Simulation summary

## orthorhombic RbCeCdSe3 (space group #63)
r²SCAN+rVV10 shifted to the HSE06 gap results
refractive index at long wavelengths: 2.12
electronic permittivity: 4.52
refractive index at 589 nm: 2.19
birefringence at long wavelengths: 0.093
birefringence at 589 nm: 0.107
Abbe number: 22

## tetragonal Ca2VWO6 (space group #87)
r²SCAN+U shifted to the HSE06 gap results
refractive index at long wavelengths: 2.58
electronic permittivity: 6.70
refractive index at 589 nm: 3.79
birefringence at long wavelengths: 0.358
birefringence at 589 nm: 2.767
onset of direct absorption at 1 per μm: 1.32 eV

## NaFeVS3 (space group P21/m)
r²SCAN shifted to the HSE06 gap results
refractive index at long wavelengths: 2.71
electronic permittivity: 7.43
refractive index at 589 nm: 3.32
birefringence at long wavelengths: 0.728
birefringence at 589 nm: 1.680
onset of direct absorption at 1 per μm: 1.70 eV

## monoclinic Li2CeScSe4 (space group #10)
r²SCAN shifted to the HSE06 gap results
refractive index at long wavelengths: 2.34
electronic permittivity: 5.50
refractive index at 589 nm: 2.47
birefringence at long wavelengths: 0.125
birefringence at 589 nm: 0.177
onset of direct absorption at 1 per μm: 2.36 eV

## cubic Ra2YbRuO6 (space group #225)
r²SCAN shifted to the HSE06 gap results
refractive index at long wavelengths: 2.32
electronic permittivity: 5.38
refractive index at 589 nm: 2.56
onset of direct absorption at 1 per μm: 2.28 eV
calculated onset above band gap: 0.05 eV
onset of direct absorption at 10 per μm: 2.45 eV

## monoclinic KCuVCl5 (space group #15)
r²SCAN+U shifted to the HSE06 gap results
refractive index at long wavelengths: 2.11
electronic permittivity: 4.49
refractive index at 589 nm: 2.25
birefringence at long wavelengths: 0.353
birefringence at 589 nm: 0.733
onset of direct absorption at 1 per μm: 1.71 eV

## Ba2Ag2CoO2Se2 (space group I4/mmm)
r²SCAN shifted to the HSE06 gap results
refractive index at long wavelengths: 2.52
electronic permittivity: 6.37
refractive index at 589 nm: 2.76
birefringence at long wavelengths: 0.148
birefringence at 589 nm: 0.253
onset of direct absorption at 1 per μm: 1.95 eV

## orthorhombic ZrICl2 (space group #63)
r²SCAN+rVV10 shifted to the HSE06 gap results
refractive index at long wavelengths: 3.17
refractive index at 589 nm: 1.48

## trigonal Ba3CeNp2O9 (space group #164)
r²SCAN shifted to the HSE06 gap results
refractive index at long wavelengths: 2.10
electronic permittivity: 4.40
refractive index at 589 nm: 2.25
birefringence at long wavelengths: 0.020
birefringence at 589 nm: 0.051
onset of direct absorption at 1 per μm: 2.57 eV

## orthorhombic Sr5NbN4F2 (space group #38)
r²SCAN shifted to the HSE06 gap results
refractive index at long wavelengths: 2.40
electronic permittivity: 5.78
refractive index at 589 nm: 1.96
birefringence at long wavelengths: 0.172
birefringence at 589 nm: 0.659
onset of direct absorption at 1 per μm: 1.35 eV

## monoclinic Cs2Hg2NiBr8 (space group #12)
r²SCAN+U+rVV10 shifted to the HSE06 gap results
refractive index at long wavelengths: 1.92
electronic permittivity: 3.70
refractive index at 589 nm: 1.98
birefringence at long wavelengths: 0.212
birefringence at 589 nm: 0.239
Abbe number: 19

## monoclinic InTi2Cl8 (space group #12)
r²SCAN+U+rVV10 shifted to the HSE06 gap results
refractive index at long wavelengths: 3.57
efficiency of an ideal solar cell 0.5 μm thick by direct absorption: 0.9 %

## monoclinic Rb2CePuSe4 (space group #10)
r²SCAN+rVV10 shifted to the HSE06 gap results
refractive index at long wavelengths: 2.14
electronic permittivity: 4.59
refractive index at 589 nm: 2.26
birefringence at long wavelengths: 0.162
birefringence at 589 nm: 0.245
onset of direct absorption at 1 per μm: 2.24 eV

## orthorhombic Sr2CeInS5 (space group #36)
r²SCAN+rVV10 shifted to the HSE06 gap results
refractive index at long wavelengths: 2.18
electronic permittivity: 4.76
refractive index at 589 nm: 2.25
birefringence at long wavelengths: 0.016
birefringence at 589 nm: 0.019
onset of direct absorption at 1 per μm: 3.11 eV

## triclinic KMnH2Cl8 (space group #2)
r²SCAN+U+rVV10 shifted to the HSE06 gap results
refractive index at long wavelengths: 2.09
electronic permittivity: 4.40
refractive index at 589 nm: 1.94
birefringence at long wavelengths: 0.463
birefringence at 589 nm: 0.378
onset of direct absorption at 1 per μm: 1.39 eV

## monoclinic AgNpBr4 (space group #10)
r²SCAN+rVV10 shifted to the HSE06 gap results
refractive index at long wavelengths: 1.99
electronic permittivity: 3.97
refractive index at 589 nm: 2.06
birefringence at long wavelengths: 0.130
birefringence at 589 nm: 0.190
Abbe number: 15

## monoclinic ordered Cs0.5Li1.5NpS3 (space group #12)
r²SCAN+rVV10 shifted to the HSE06 gap results
refractive index at long wavelengths: 2.23
electronic permittivity: 4.96
refractive index at 589 nm: 2.49
birefringence at long wavelengths: 0.206
birefringence at 589 nm: 0.534
onset of direct absorption at 1 per μm: 2.17 eV

## monoclinic Ce(OH)2Cl (space group #11)
r²SCAN+U shifted to the HSE06 gap results
refractive index at long wavelengths: 1.76
electronic permittivity: 3.08
refractive index at 589 nm: 1.77
birefringence at long wavelengths: 0.030
birefringence at 589 nm: 0.031
Abbe number: 61

## tetragonal Ca5BiP2 (space group #140)
r²SCAN+rVV10 shifted to the HSE06 gap results
refractive index at long wavelengths: 3.16
electronic permittivity: 10.0
refractive index at 589 nm: 3.27
birefringence at long wavelengths: 0.171
birefringence at 589 nm: 0.152
onset of direct absorption at 1 per μm: 1.11 eV

## rhombohedral Rb4Np3PuSe8 (space group #166)
r²SCAN+rVV10 shifted to the HSE06 gap results
refractive index at long wavelengths: 2.39
electronic permittivity: 5.76
refractive index at 589 nm: 2.55
birefringence at long wavelengths: 0.363
birefringence at 589 nm: 0.363
onset of direct absorption at 1 per μm: 1.69 eV

## triclinic HgCrF6 (space group #2)
r²SCAN+U shifted to the HSE06 gap results
refractive index at long wavelengths: 1.72
electronic permittivity: 2.95
refractive index at 589 nm: 1.76
birefringence at long wavelengths: 0.128
birefringence at 589 nm: 0.159
Abbe number: 18

## monoclinic Li2Cu2PaTe4 (space group #12)
r²SCAN+rVV10 shifted to the HSE06 gap results
refractive index at long wavelengths: 3.64
refractive index at 589 nm: 3.59
birefringence at long wavelengths: 1.024
birefringence at 589 nm: 0.760
onset of direct absorption at 1 per μm: 0.47 eV

## monoclinic HoVO3 (space group #14)
r²SCAN+U shifted to the HSE06 gap results
refractive index at long wavelengths: 2.15
electronic permittivity: 4.61
refractive index at 589 nm: 2.23
birefringence at long wavelengths: 0.090
birefringence at 589 nm: 0.162
Abbe number: 14

## tetragonal Na2BiF6 (space group #136)
r²SCAN shifted to the HSE06 gap results
refractive index at long wavelengths: 1.63
electronic permittivity: 2.67
refractive index at 589 nm: 1.41
birefringence at long wavelengths: 0.044
birefringence at 589 nm: 0.199
onset of direct absorption at 1 per μm: 1.47 eV